Relaxed structures from a DFT study of B on Be's site next to Li on Be's site in BeO (P63mc)

They can include metastable forms and reference structures, such as a clean host or a free molecule. Learned potentials proposed many of the starting structures, and made any amorphous part.

A periodic cell (BBe148LiO150), relaxed in HSEsol:
300
Lattice="13.3585 0 0 -6.6792 11.5688 0 0 0 13.0094" pbc="T T T"
Be 0.011 1.513 0.016
Be 2.652 1.528 0.011
Be 5.342 1.54 0.005
Be 8.012 1.543 0
Be 10.686 1.542 0.003
Be -1.353 3.875 0.011
Be 4.037 3.895 0.006
Be 9.349 3.858 -0.001
Be -0.02 6.145 0.008
Be -2.683 6.174 0.003
Be 8.02 6.171 0.001
Be -4.006 8.483 0.001
Be -5.343 10.784 0.002
Be -2.674 10.797 0
Be -0.004 10.804 0.003
Be 5.348 10.803 0.001
O 1.325 3.848 1.503
O 0 1.538 1.64
O 2.667 1.543 1.635
O 5.34 1.541 1.642
O 8.013 1.543 1.639
O 10.687 1.543 1.64
O -1.337 3.855 1.636
O 4.005 3.854 1.637
O 6.677 3.855 1.637
O 9.351 3.856 1.637
O -2.673 6.17 1.641
O -0.003 6.165 1.639
O 5.346 6.17 1.642
O 8.018 6.171 1.641
O -4.006 8.484 1.639
O -1.335 8.483 1.637
O 1.334 8.488 1.643
O 4.009 8.489 1.641
O 6.681 8.485 1.639
O -5.342 10.797 1.64
O -2.673 10.799 1.637
O -0.004 10.801 1.642
O 2.671 10.8 1.639
O 5.346 10.801 1.64
O 2.669 6.171 1.779
Be 1.336 0.762 2.176
Be 4.012 0.767 2.17
Be 6.679 0.77 2.171
Be 9.347 0.768 2.169
Be 12.015 0.764 2.173
Be -0.022 3.072 2.157
Be 2.693 3.08 2.151
Be 5.344 3.087 2.169
Be 8.011 3.085 2.167
Be 10.678 3.082 2.171
Be -1.339 5.405 2.175
Be 1.35 5.441 2.173
Be 3.996 5.417 2.181
Be 6.674 5.403 2.167
Be 9.348 5.4 2.171
Be -2.671 7.714 2.169
Be 0.007 7.718 2.166
Be 2.674 7.703 2.178
Be 5.337 7.711 2.164
Be 8.013 7.712 2.168
Be -4.007 10.023 2.17
Be -1.334 10.025 2.168
Be 1.336 10.024 2.168
Be 4.005 10.021 2.166
Be 6.677 10.022 2.169
O 1.335 0.77 3.805
O 4.004 0.773 3.805
O 6.678 0.773 3.809
O 9.35 0.773 3.807
O 12.023 0.773 3.807
O 0.005 3.087 3.783
O 2.66 3.091 3.782
O 5.341 3.083 3.807
O 8.015 3.085 3.806
O 10.687 3.085 3.806
O -1.341 5.398 3.807
O 1.318 5.38 3.81
O 4.021 5.391 3.83
O 6.682 5.398 3.809
O 9.351 5.398 3.809
O -2.672 7.712 3.808
O 0 7.71 3.808
O 2.67 7.728 3.832
O 5.343 7.713 3.81
O 8.016 7.713 3.808
O -4.008 10.026 3.807
O -1.338 10.026 3.807
O 1.333 10.03 3.81
O 4.009 10.031 3.809
O 6.679 10.027 3.808
Be -0.001 1.541 4.333
Be 2.67 1.544 4.331
Be 5.343 1.543 4.337
Be 8.014 1.543 4.337
Be 10.684 1.542 4.338
Be -1.338 3.858 4.333
Be 1.332 3.857 4.341
Be 4.009 3.86 4.337
Be 6.678 3.858 4.336
Be 9.348 3.857 4.338
Be -2.675 6.171 4.339
Be -0.003 6.169 4.339
Be 2.674 6.172 4.322
Be 5.345 6.17 4.342
Be 8.014 6.17 4.337
Be -4.008 8.483 4.337
Be -1.335 8.483 4.337
Be 1.337 8.487 4.343
Be 4.006 8.486 4.342
Be 6.677 8.482 4.336
Be -5.344 10.794 4.338
Be -2.672 10.796 4.337
Be 0 10.798 4.337
Be 2.671 10.797 4.337
Be 5.342 10.796 4.337
O 0 1.544 5.969
O 2.67 1.543 5.968
O 5.342 1.542 5.975
O 8.014 1.543 5.976
O 10.686 1.543 5.976
O -1.335 3.855 5.97
O 1.334 3.853 5.974
O 4.004 3.852 5.975
O 6.678 3.855 5.975
O 9.351 3.856 5.976
O -2.672 6.169 5.977
O -0.002 6.169 5.977
O 2.669 6.168 5.973
O 5.345 6.17 5.981
O 8.016 6.17 5.976
O -4.007 8.484 5.976
O -1.337 8.484 5.975
O 1.332 8.485 5.982
O 4.009 8.486 5.982
O 6.681 8.485 5.975
O -5.343 10.799 5.975
O -2.673 10.798 5.975
O -0.002 10.799 5.976
O 2.671 10.799 5.975
O 5.344 10.799 5.975
Be 1.336 0.771 6.501
Be 4.007 0.771 6.503
Be 6.678 0.771 6.505
Be 9.349 0.77 6.505
Be 12.021 0.77 6.503
Be -0.003 3.084 6.501
Be 2.673 3.083 6.501
Be 5.342 3.085 6.505
Be 8.013 3.085 6.506
Be 10.686 3.085 6.504
Be -1.336 5.399 6.505
Be 1.338 5.403 6.503
Be 4.004 5.401 6.505
Be 6.679 5.399 6.506
Be 9.35 5.399 6.506
Be -2.672 7.713 6.506
Be -0.001 7.713 6.507
Be 2.671 7.71 6.506
Be 5.344 7.714 6.506
Be 8.014 7.713 6.505
Be -4.007 10.026 6.505
Be -1.336 10.026 6.505
Be 1.335 10.027 6.506
Be 4.006 10.027 6.506
Be 6.678 10.025 6.505
O 1.335 0.772 8.144
O 4.004 0.772 8.144
O 6.678 0.772 8.143
O 9.351 0.773 8.144
O 12.024 0.773 8.143
O -0.004 3.082 8.138
O 2.67 3.081 8.137
O 5.342 3.085 8.143
O 8.015 3.085 8.145
O 10.688 3.086 8.145
O -1.336 5.395 8.146
O 1.336 5.399 8.144
O 4.004 5.398 8.148
O 6.682 5.397 8.142
O 9.352 5.398 8.144
O -2.672 7.712 8.144
O -0.003 7.71 8.144
O 2.671 7.709 8.148
O 5.346 7.714 8.139
O 8.016 7.713 8.143
O -4.008 10.026 8.144
O -1.337 10.026 8.144
O 1.335 10.029 8.142
O 4.008 10.031 8.142
O 6.68 10.028 8.143
Be 1.335 3.856 8.648
Be -0.001 1.541 8.668
Be 2.671 1.542 8.67
Be 5.343 1.543 8.672
Be 8.014 1.542 8.674
Be 10.685 1.541 8.672
Be -1.337 3.856 8.671
Be 4.007 3.856 8.671
Be 6.677 3.858 8.675
Be 9.349 3.857 8.674
Be -2.673 6.17 8.673
Be 0.001 6.17 8.674
Be 2.672 6.172 8.695
Be 5.345 6.172 8.672
Be 8.014 6.17 8.673
Be -4.008 8.482 8.673
Be -1.335 8.483 8.675
Be 1.335 8.485 8.673
Be 4.01 8.485 8.672
Be 6.679 8.483 8.674
Be -5.344 10.795 8.671
Be -2.672 10.797 8.673
Be 0 10.798 8.673
Be 2.671 10.797 8.675
Be 5.343 10.797 8.673
O 0.002 1.547 10.318
O 2.667 1.548 10.321
O 5.34 1.54 10.31
O 8.013 1.543 10.312
O 10.688 1.543 10.312
O 1.331 3.843 10.281
O 3.995 3.839 10.308
O -1.327 3.851 10.323
O 6.675 3.855 10.314
O 9.353 3.855 10.314
O -2.67 6.168 10.311
O 0.001 6.162 10.316
O 2.662 6.163 10.346
O 5.353 6.175 10.297
O 8.02 6.17 10.309
O -4.005 8.484 10.312
O -1.336 8.482 10.315
O 1.324 8.492 10.298
O 4.018 8.492 10.297
O 6.684 8.487 10.31
O -5.342 10.8 10.311
O -2.674 10.8 10.314
O -0.004 10.801 10.309
O 2.671 10.8 10.312
O 5.348 10.804 10.31
Be 1.335 0.765 10.839
Be 4.008 0.773 10.84
Be 6.677 0.771 10.842
Be 9.349 0.77 10.842
Be 12.021 0.771 10.84
Be 0.011 3.085 10.809
Be 2.656 3.095 10.808
Be 5.338 3.082 10.843
Be 8.012 3.085 10.842
Be 10.686 3.082 10.84
Be -1.339 5.402 10.843
Be 1.327 5.371 10.834
Be 6.68 5.403 10.844
Be 9.35 5.4 10.842
Be -2.67 7.713 10.842
Be 0.009 7.711 10.841
Be 5.341 7.713 10.841
Be 8.015 7.712 10.842
Be -4.007 10.024 10.84
Be -1.334 10.026 10.841
Be 1.332 10.028 10.844
Be 4.01 10.027 10.844
Be 6.679 10.024 10.841
Be 4.029 5.394 10.861
Be 2.672 7.74 10.861
O 4.138 5.327 12.433
O 2.669 7.867 12.431
O 1.335 0.764 12.483
O 3.989 0.789 12.482
O 6.672 0.775 12.481
O 9.353 0.781 12.48
O 12.036 0.792 12.481
O 0.085 3.102 12.519
O 2.545 3.144 12.511
O 5.333 3.06 12.482
O 8.017 3.083 12.48
O 10.704 3.084 12.481
O 1.213 5.194 12.477
O -1.359 5.394 12.484
O 6.711 5.398 12.479
O 9.355 5.397 12.481
O -2.669 7.712 12.481
O 0.013 7.686 12.48
O 5.346 7.716 12.476
O 8.02 7.715 12.48
O -4.006 10.027 12.48
O -1.339 10.026 12.48
O 6.683 10.029 12.48
O 1.318 10.057 12.48
O 4.025 10.062 12.479
B 1.305 3.852 12.997
Be 6.677 3.859 13.005
Li 2.68 6.179 12.99
Be 5.349 6.159 13
Be -1.326 8.477 13.008
Be 1.356 8.5 13.003
Be 3.994 8.498 12.999
Be 6.673 8.479 13.008
Be 2.671 10.8 13.006

A periodic cell (BBe148LiO150, charge -2), relaxed in HSEsol:
300
Lattice="13.3585 0 0 -6.6792 11.5688 0 0 0 13.0094" pbc="T T T"
Be 5.297 1.547 0.001
Be 8.013 1.546 0.001
Be 10.727 1.542 0.001
Be 4.004 3.917 0.016
Be 6.669 3.853 0.001
Be 5.34 6.183 0
Be 8.014 6.164 0.001
Be -4.003 8.472 0.003
Be 6.673 8.473 0.003
Be -5.348 10.731 0.002
Be -2.683 10.829 0.002
Be 5.356 10.827 -0.001
Be 0.298 1.628 0.128
Be 2.358 1.609 0.168
B 1.331 3.143 0.233
O 1.2 3.894 1.505
O 5.346 1.538 1.645
O 8.016 1.541 1.642
O 10.677 1.536 1.649
O -1.358 3.851 1.64
O 4.131 3.933 1.59
O 6.709 3.855 1.638
O 9.353 3.853 1.639
O -2.676 6.167 1.639
O -0.019 6.195 1.626
O 2.676 6.175 1.621
O 5.362 6.196 1.639
O 8.02 6.165 1.64
O -4.008 8.464 1.644
O -1.336 8.477 1.641
O 1.336 8.488 1.634
O 4.008 8.485 1.641
O 6.677 8.469 1.644
O -2.649 10.743 1.647
O 0.003 10.796 1.641
O 2.67 10.798 1.641
O 5.333 10.779 1.65
O 2.688 1.317 1.687
O -0.037 1.489 1.737
O -5.364 10.737 1.651
Be 1.324 5.385 2.064
Be 4.018 5.391 2.147
Be 1.344 0.726 2.214
Be 4.014 0.725 2.174
Be 12.005 0.748 2.185
Be 6.671 0.776 2.164
Be 9.348 0.771 2.167
Li 2.679 3.045 2.168
Be -0.014 3.063 2.176
Be 5.336 3.098 2.152
Be 8.019 3.083 2.166
Be 10.686 3.078 2.165
Be -1.33 5.396 2.153
Be 6.677 5.394 2.161
Be 9.353 5.393 2.164
Be -2.669 7.706 2.165
Be 0 7.71 2.156
Be 2.67 7.701 2.152
Be 5.342 7.712 2.168
Be 8.014 7.705 2.167
Be -4.005 10.015 2.166
Be -1.33 10.011 2.168
Be 1.335 10.026 2.163
Be 4.004 10.02 2.167
Be 6.669 10.009 2.173
O 4.024 0.751 3.835
O 6.682 0.768 3.812
O 9.346 0.767 3.813
O 12.004 0.756 3.835
O -0.003 3.082 3.817
O 5.346 3.081 3.812
O 8.017 3.081 3.811
O 10.684 3.079 3.812
O -1.338 5.394 3.801
O 1.333 5.38 3.767
O 4.009 5.397 3.805
O 6.68 5.395 3.807
O 9.351 5.394 3.807
O -2.67 7.706 3.809
O 0.002 7.709 3.803
O 2.668 7.708 3.8
O 5.34 7.71 3.812
O 8.014 7.706 3.81
O -4.006 10.015 3.817
O -1.329 10.016 3.815
O 1.336 10.024 3.808
O 4 10.02 3.813
O 6.671 10.014 3.821
O 1.33 0.745 3.854
O 2.671 3.074 3.964
Be 0 1.534 4.338
Be 5.338 1.542 4.337
Be 8.011 1.54 4.337
Be 10.682 1.537 4.343
Be 1.353 3.843 4.343
Be 3.992 3.842 4.342
Be 6.671 3.85 4.332
Be -1.332 3.851 4.332
Be 9.351 3.851 4.335
Be 2.664 6.15 4.306
Be -2.668 6.164 4.33
Be 0.012 6.155 4.31
Be 5.335 6.161 4.329
Be 8.012 6.164 4.333
Be -4.007 8.478 4.335
Be -1.331 8.477 4.333
Be 1.336 8.478 4.327
Be 4.001 8.476 4.332
Be 6.675 8.477 4.338
Be -2.668 10.793 4.343
Be -0.001 10.796 4.335
Be 2.669 10.794 4.336
Be 5.338 10.789 4.345
Be 2.676 1.545 4.351
Be -5.345 10.786 4.351
O -0.004 1.541 5.986
O 2.673 1.521 6.01
O 5.345 1.542 5.985
O 8.015 1.542 5.979
O 10.682 1.542 5.983
O -1.342 3.856 5.975
O 1.319 3.866 5.998
O 4.023 3.864 6
O 6.683 3.855 5.977
O 9.35 3.855 5.977
O -2.673 6.168 5.971
O -0.001 6.171 5.96
O 2.668 6.169 5.961
O 5.345 6.171 5.973
O 8.015 6.167 5.974
O -4.008 8.477 5.976
O -1.336 8.481 5.974
O 1.335 8.486 5.969
O 4.006 8.483 5.973
O 6.678 8.477 5.978
O -5.346 10.784 5.99
O -2.67 10.788 5.985
O 0 10.797 5.978
O 2.67 10.798 5.978
O 5.34 10.792 5.984
Be 1.336 0.768 6.516
Be 4.005 0.768 6.517
Be 6.676 0.773 6.509
Be 9.349 0.772 6.511
Be 12.023 0.771 6.51
Be -0.001 3.086 6.51
Be 2.671 3.083 6.491
Be 5.343 3.086 6.512
Be 8.014 3.085 6.506
Be 10.686 3.085 6.507
Be -1.333 5.398 6.496
Be 1.333 5.401 6.501
Be 4.006 5.398 6.501
Be 6.677 5.396 6.502
Be 9.351 5.397 6.503
Be -2.671 7.71 6.502
Be 0.001 7.71 6.496
Be 2.669 7.708 6.495
Be 5.341 7.709 6.502
Be 8.015 7.709 6.504
Be -4.006 10.021 6.509
Be -1.336 10.025 6.508
Be 1.334 10.026 6.505
Be 4.006 10.025 6.508
Be 6.676 10.021 6.509
O 6.68 0.774 8.146
O 9.351 0.775 8.147
O 12.021 0.773 8.146
O -0.005 3.089 8.143
O 2.671 3.091 8.14
O 5.347 3.087 8.149
O 8.016 3.087 8.145
O 10.685 3.087 8.143
O -1.338 5.404 8.13
O 1.334 5.416 8.131
O 4.008 5.408 8.137
O 6.68 5.4 8.14
O 9.35 5.399 8.141
O -2.672 7.713 8.139
O -0.001 7.722 8.132
O 2.671 7.724 8.131
O 5.342 7.715 8.138
O 8.015 7.711 8.141
O -4.005 10.021 8.141
O -1.336 10.03 8.144
O 1.335 10.033 8.143
O 4.006 10.032 8.144
O 6.674 10.022 8.141
O 1.332 0.769 8.152
O 4.008 0.772 8.154
Be 0.001 1.549 8.686
Be 5.338 1.545 8.686
Be 8.014 1.544 8.68
Be 10.691 1.545 8.684
Be 2.668 1.554 8.689
Be -1.335 3.863 8.672
Be 1.338 3.872 8.667
Be 4.003 3.862 8.673
Be 6.677 3.857 8.678
Be 9.352 3.857 8.677
Be -2.67 6.172 8.672
Be -0.001 6.179 8.669
Be 2.672 6.18 8.67
Be 5.341 6.173 8.672
Be 8.014 6.169 8.674
Be -4.007 8.484 8.675
Be -1.336 8.489 8.673
Be 1.335 8.488 8.672
Be 4.006 8.489 8.673
Be 6.677 8.483 8.674
Be -5.344 10.792 8.669
Be -2.675 10.804 8.685
Be -0.002 10.803 8.679
Be 2.672 10.802 8.679
Be 5.345 10.804 8.683
O 5.341 1.55 10.311
O 8.015 1.548 10.313
O 0.005 1.558 10.31
O 2.661 1.565 10.319
O 10.691 1.551 10.314
O -1.342 3.871 10.298
O 1.334 3.892 10.281
O 4.008 3.872 10.302
O 6.681 3.861 10.31
O 9.351 3.859 10.311
O -2.678 6.176 10.304
O -0.02 6.195 10.285
O 2.686 6.197 10.283
O 5.352 6.178 10.301
O 8.016 6.169 10.309
O -4.009 8.478 10.307
O -1.344 8.496 10.304
O 1.335 8.497 10.304
O 4.014 8.498 10.304
O 6.681 8.479 10.305
O -5.344 10.772 10.283
O -2.681 10.802 10.312
O -0.003 10.806 10.312
O 2.674 10.807 10.312
O 5.35 10.805 10.313
Be 1.335 0.747 10.832
Be 0.02 3.124 10.826
Be 5.332 3.091 10.846
Be 8.014 3.089 10.846
Be 10.697 3.091 10.847
Be -1.33 5.412 10.841
Be 4.002 5.417 10.839
Be 6.676 5.401 10.844
Be 9.353 5.4 10.843
Be -2.671 7.716 10.841
Be -0.004 7.724 10.844
Be 2.674 7.724 10.845
Be 5.343 7.717 10.841
Be 8.015 7.711 10.843
Be -4.009 10.024 10.847
Be -1.346 10.04 10.849
Be 1.334 10.037 10.845
Be 4.016 10.039 10.849
Be 6.68 10.024 10.845
Be 3.987 0.79 10.886
Be 6.669 0.782 10.853
Be 9.358 0.782 10.851
Be 12.044 0.789 10.887
Be 2.649 3.134 10.851
Be 1.335 5.438 10.873
O 1.323 0.598 12.406
O 0.013 3.202 12.427
O 1.333 5.609 12.408
O 4.018 0.766 12.475
O 6.68 0.783 12.483
O 9.353 0.784 12.483
O 12.019 0.772 12.489
O 5.337 3.096 12.466
O 8.019 3.09 12.478
O 10.701 3.098 12.479
O 2.642 3.246 12.462
O -1.348 5.431 12.471
O 6.681 5.401 12.479
O 9.351 5.399 12.479
O 4.023 5.452 12.456
O -2.674 7.713 12.477
O 5.346 7.72 12.474
O 8.015 7.702 12.48
O -0.022 7.769 12.471
O 2.691 7.772 12.472
O -3.999 9.99 12.481
O -1.339 10.038 12.478
O 1.336 10.049 12.478
O 4.012 10.042 12.481
O 6.665 9.988 12.477
Be -1.312 3.894 13.007
Be 9.361 3.853 13.008
Be -2.668 6.176 13.007
Be 0.027 6.193 12.979
Be 2.647 6.189 12.975
Be -1.341 8.503 13.008
Be 1.335 8.497 12.997
Be 4.013 8.503 13.007
Be -0.008 10.811 13.007
Be 2.677 10.81 13.007
